DFT results

When a neutral Li atom interacting with a neutral Au atom in vacuum (lowest-energy state found, ratio of the interatomic potential to the unscreened nuclear repulsion) is calculated with scalar-relativistic r2SCAN (remark: not checked against measurements), the interatomic screening function at 1.5 Å separation is 0.000610, the interatomic screening function at 1.6 Å separation is -9.37e-05 and the interatomic screening function at 1.8 Å separation is -0.00107.